First-principles data

MgRuO4 in P2/c was studied in r2SCAN, where its maximum local magnetic moment equals 0.83 μ_B, its magnetisation μ0M equals 0.00 T and its magnetic energy difference ΔE = E_other − EFM (lowest-energy other order) equals -53 meV per magnetic atom.

Within r2SCAN, ZrSiTe in P4/nmm is found to have a formation energy from the elements of -0.90 eV atom⁻¹.

Li2PtGe2 in I4_1/amd was studied in r2SCAN, where its density equals 7.41 g/cm^3, its formation energy ΔEcp relative to the most competing phases equals 8 meV atom⁻¹, its cohesive energy per atom equals 3.85 eV atom⁻¹ and its electronic density of states at the Fermi level N(EF) equals 0.29 per eV per atom.

CuAs2 in P2_1/c was studied in r2SCAN, where its atomic volume equals 19.4 Å³ per atom.

Within r2SCAN, a Fe5Ga3Ge2(113) slab in Cmcm is found to have a surface energy γ of 1.52 J m⁻².

AgAlO2 in P6_3/mmc was studied in HSE06 with spin-orbit coupling where it matters, at 300 K, where its density of states effective mass for electrons mde with the HSE06 hybrid functional equals 0.65 m₀.

Within r2SCAN, SrAu2S2 in I41/amd is found to have a bulk modulus B0 of 42 GPa.

PbCuF6 in P-1 was studied in r2SCAN+U+rVV10, where its formation energy from the elements equals -2.01 eV atom⁻¹.

Within band alignment (HSE06, as a correction to r2SCAN+rVV10), a RbAlMo2O8(0001) slab in P-3m1 (against: CdTe) is found to have an E_CBM − E_CBM(CdTe) for the most stable facet in HSE06 of 2.39 eV, a hybrid-functional (HSE06) hole barrier ΔEv from CdTe for the most stable surface of 1.45 eV and a minimum band offset relative to CdTe (HSE06) of 1.45 eV.

Within r2SCAN, Ca2PtN2 in I4/mmm is found to have an atomic volume of 16.1 Å³ per atom.

Within r2SCAN, PdAlSn in F-43m is found to have an atomic volume of 19.5 Å³ per atom.

a PbSnTe2(100) slab in P4/mmm was studied in r2SCAN+rVV10, where its surface energy γ equals 0.43 J m⁻².

The (111) surface of Ti2TcCo in Fm-3m was studied in r2SCAN, where its vacuum work function equals 3.75 eV.

Within HSE06, CaCd3O4 in Cmmm is found to have a net magnetization of 0.00 Bohr magnetons per atom.

Within r2SCAN, a Zn3Se2S(010) slab in Cc (remark: on (010), next to Se and Zn) is found to have a kinetic barrier to dissociation of surface-bound H2 with the r2SCAN meta-GGA of 1.13 eV, a kinetic barrier to dissociative adsorption of H2 gas with the r2SCAN meta-GGA of 1.072 eV, a DFT-r2SCAN energy of side-by-side H2 dissociation products of 0.95 eV and a r²SCAN transition state energy for dissociative chemisorption of H2 of 1.07 eV.

SnIrSe in P21/c was studied in r2SCAN, over all directions, where its effective mass of electrons equals 2.25 m₀.

Within r2SCAN+rVV10, K2CuP in Cmcm is found to have a shear elastic modulus of 13 GPa and an E of 34 GPa.

a Fe3Pt7(11-1) slab in C2/m was studied in r2SCAN (remark: on (11−1), S next to Fe and Pt, H to Pt), where its DFT-r2SCAN energy of side-by-side H2S dissociation products equals -1.51 eV.

YCoC in P4_2/mmc was studied in r2SCAN+rVV10, where its density equals 5.84 g/cm^3, its formation energy ΔEcp relative to the most competing phases equals -36 meV atom⁻¹, its cohesive energy per atom equals 6.06 eV atom⁻¹ and its electronic density of states at the Fermi level N(EF) equals 0.24 per eV per atom.

Within r2SCAN, TiMoC2 in P63/mmc is found to have a shear elastic modulus of 220 GPa and an E of 535 GPa.

Within r2SCAN, a Nb15PbB16(001) slab in Cmm2 is found to have a surface energy γ of 2.07 J m⁻².

Within r2SCAN, A15 Mo3Ge in Pm-3n is found to have a shear elastic modulus of 128 GPa and an E of 329 GPa.

Within r2SCAN, NdMg4Ga2 in Cmmm is found to have a shear elastic modulus of 35 GPa and an E of 86 GPa.

Within r2SCAN+U, AlTi2O4 in Fd-3m is found to have a density of 4.20 g/cm^3 and a formation energy ΔEcp relative to the most competing phases of 12 meV atom⁻¹.